monoclinic ordered KIn₁.₅Ga₀.₅Br₃ (C2/m, No. 12)
functional: r2SCAN + SOC
VB spin splitting: 0.00 meV
spin-splitting coefficient α_VB: 0.00 eV Å
conduction band spin-splitting energy: 0.00 meV
conduction-band spin-splitting coefficient α: 0.00 eV Å

rhombohedral PbCdSe₂O₆ (R-3, No. 148)
functional: r2SCAN + SOC
VB spin splitting: 0.00 meV
spin-splitting coefficient α_VB: 0.00 eV Å
conduction band spin-splitting energy: 0.00 meV
conduction-band spin-splitting coefficient α: 0.00 eV Å

tetragonal ReRbO₂F₄ (P-42₁m, No. 113)
functional: r2SCAN + SOC
VB spin splitting: 0.00 meV
conduction band spin-splitting energy: 77 meV

triclinic C₁₄H₁₂MnNO₃ (P-1, No. 2)
functional: r2SCAN + SOC
VB spin splitting: 0.00 meV
spin-splitting coefficient α_VB: 0.00 eV Å
conduction band spin-splitting energy: 0.00 meV
conduction-band spin-splitting coefficient α: 0.00 eV Å

tetragonal LiBSe₂ (I-42d, No. 122)
functional: r2SCAN + SOC
VB spin splitting: 11 meV
spin-splitting coefficient α_VB: 0.31 eV Å
conduction band spin-splitting energy: 0.00 meV

monoclinic ordered ThTa₀.₅Nb₀.₅N₃ (P2₁/c, No. 14)
functional: r2SCAN + SOC
VB spin splitting: 0.00 meV
spin-splitting coefficient α_VB: 0.00 eV Å
conduction band spin-splitting energy: 0.00 meV
conduction-band spin-splitting coefficient α: 0.00 eV Å

monoclinic BaSCNCl (P2₁/m, No. 11)
functional: r2SCAN + SOC
VB spin splitting: 0.00 meV
spin-splitting coefficient α_VB: 0.00 eV Å
conduction band spin-splitting energy: 0.00 meV
conduction-band spin-splitting coefficient α: 0.00 eV Å

orthorhombic disodium metasilicate (Cmc2₁, No. 36)
functional: r2SCAN + SOC
VB spin splitting: 0.00 meV
conduction band spin-splitting energy: 0.00 meV

monoclinic K₂C₂O₄·H₂O (C2/c, No. 15)
functional: r2SCAN + SOC
VB spin splitting: 0.00 meV
spin-splitting coefficient α_VB: 0.00 eV Å
conduction band spin-splitting energy: 0.00 meV
conduction-band spin-splitting coefficient α: 0.00 eV Å

monoclinic TeCl (C2/m, No. 12)
functional: r2SCAN + SOC
VB spin splitting: 0.00 meV
spin-splitting coefficient α_VB: 0.00 eV Å
conduction band spin-splitting energy: 0.00 meV
conduction-band spin-splitting coefficient α: 0.00 eV Å

triclinic C₁₅H₁₂N₄O₂ (P-1, No. 2)
functional: r2SCAN + SOC
VB spin splitting: 0.00 meV
spin-splitting coefficient α_VB: 0.00 eV Å
conduction band spin-splitting energy: 0.00 meV
conduction-band spin-splitting coefficient α: 0.00 eV Å

rhombohedral Cu₃K₂CsP₂ (R-3m, No. 166)
functional: r2SCAN + SOC
VB spin splitting: 0.00 meV
spin-splitting coefficient α_VB: 0.00 eV Å
conduction band spin-splitting energy: 0.00 meV
conduction-band spin-splitting coefficient α: 0.00 eV Å

InGaBr2 (P21/m)
functional: r2SCAN + SOC
VB spin splitting: 0.00 meV
spin-splitting coefficient α_VB: 0.00 eV Å
conduction band spin-splitting energy: 0.00 meV
conduction-band spin-splitting coefficient α: 0.00 eV Å

orthorhombic NaAs₄O₆Br (Pnma, No. 62)
functional: r2SCAN + SOC
VB spin splitting: 0.00 meV
spin-splitting coefficient α_VB: 0.00 eV Å
conduction band spin-splitting energy: 0.00 meV
conduction-band spin-splitting coefficient α: 0.00 eV Å

orthorhombic MnC₅O₅I (Cmcm, No. 63)
functional: r2SCAN + SOC
VB spin splitting: 0.00 meV
spin-splitting coefficient α_VB: 0.00 eV Å
conduction band spin-splitting energy: 0.00 meV
conduction-band spin-splitting coefficient α: 0.00 eV Å

monoclinic C₆H₁₀Cl₄N₂Pt (P2₁/c, No. 14)
functional: r2SCAN + SOC
VB spin splitting: 0.00 meV
spin-splitting coefficient α_VB: 0.00 eV Å
conduction band spin-splitting energy: 0.00 meV
conduction-band spin-splitting coefficient α: 0.00 eV Å

rhombohedral Ga₂CaAs₂O₇ (R32, No. 155)
functional: r2SCAN + SOC
VB spin splitting: 0.00 meV
conduction band spin-splitting energy: 4 meV

monoclinic SnLa₂K₂S₆ (C2/m, No. 12)
functional: r2SCAN + SOC
VB spin splitting: 0.00 meV
spin-splitting coefficient α_VB: 0.00 eV Å
conduction band spin-splitting energy: 0.00 meV
conduction-band spin-splitting coefficient α: 0.00 eV Å

orthorhombic MgSr₃Ge₂ (Ibam, No. 72)
functional: r2SCAN + SOC
VB spin splitting: 0.00 meV
spin-splitting coefficient α_VB: 0.00 eV Å
conduction band spin-splitting energy: 0.00 meV
conduction-band spin-splitting coefficient α: 0.00 eV Å

trigonal Ga₃Ca₃SbSi₂O₁₄ (P321, No. 150)
functional: r2SCAN + SOC
VB spin splitting: 7 meV
spin-splitting coefficient α_VB: 0.07 eV Å
conduction band spin-splitting energy: 0.00 meV

monoclinic ordered Cs₀.₆Rb₀.₄Br (C2/m, No. 12)
functional: r2SCAN + SOC
VB spin splitting: 0.00 meV
spin-splitting coefficient α_VB: 0.00 eV Å
conduction band spin-splitting energy: 0.00 meV
conduction-band spin-splitting coefficient α: 0.00 eV Å

triclinic C₁₈H₆F₁₀ (P-1, No. 2)
functional: r2SCAN + SOC
VB spin splitting: 0.00 meV
spin-splitting coefficient α_VB: 0.00 eV Å
conduction band spin-splitting energy: 0.00 meV
conduction-band spin-splitting coefficient α: 0.00 eV Å

monoclinic In₃LaSe₆ (P2₁/m, No. 11)
functional: r2SCAN + SOC
VB spin splitting: 0.00 meV
spin-splitting coefficient α_VB: 0.00 eV Å
conduction band spin-splitting energy: 0.00 meV
conduction-band spin-splitting coefficient α: 0.00 eV Å

BaMgO2 (Cmcm)
functional: r2SCAN + SOC
VB spin splitting: 0.00 meV
spin-splitting coefficient α_VB: 0.00 eV Å
conduction band spin-splitting energy: 0.00 meV
conduction-band spin-splitting coefficient α: 0.00 eV Å

orthorhombic LiMg₃P₃O₁₁ (Pnma, No. 62)
functional: r2SCAN + SOC
VB spin splitting: 0.00 meV
spin-splitting coefficient α_VB: 0.00 eV Å
conduction band spin-splitting energy: 0.00 meV
conduction-band spin-splitting coefficient α: 0.00 eV Å

monoclinic C₆H₁₄N₂ (P2₁/c, No. 14)
functional: r2SCAN + SOC
VB spin splitting: 0.00 meV
spin-splitting coefficient α_VB: 0.00 eV Å
conduction band spin-splitting energy: 0.00 meV
conduction-band spin-splitting coefficient α: 0.00 eV Å

BaZnO2 (Pnma)
functional: r2SCAN + SOC
VB spin splitting: 0.00 meV
spin-splitting coefficient α_VB: 0.00 eV Å
conduction band spin-splitting energy: 0.00 meV
conduction-band spin-splitting coefficient α: 0.00 eV Å

triclinic C₉H₁₂O₄ (P1, No. 1)
functional: r2SCAN + SOC
VB spin splitting: 0.00 meV
conduction band spin-splitting energy: 0.00 meV

CaI2 (P-3m1)
functional: r2SCAN + SOC
VB spin splitting: 0.00 meV
spin-splitting coefficient α_VB: 0.00 eV Å
conduction band spin-splitting energy: 0.00 meV
conduction-band spin-splitting coefficient α: 0.00 eV Å

LiAlP2S6 (C2/c)
functional: r2SCAN + SOC
VB spin splitting: 0.00 meV
spin-splitting coefficient α_VB: 0.00 eV Å
conduction band spin-splitting energy: 0.00 meV
conduction-band spin-splitting coefficient α: 0.00 eV Å

tetragonal WBa₂S₅ (I4mm, No. 107)
functional: r2SCAN + SOC
VB spin splitting: 0.00 meV
conduction band spin-splitting energy: 3 meV
conduction-band spin-splitting coefficient α: 0.16 eV Å

hexagonal Zn₂Sr₂Sb₂O (P6₃/mmc, No. 194)
functional: r2SCAN + SOC
VB spin splitting: 0.00 meV
spin-splitting coefficient α_VB: 0.00 eV Å
conduction band spin-splitting energy: 0.00 meV
conduction-band spin-splitting coefficient α: 0.00 eV Å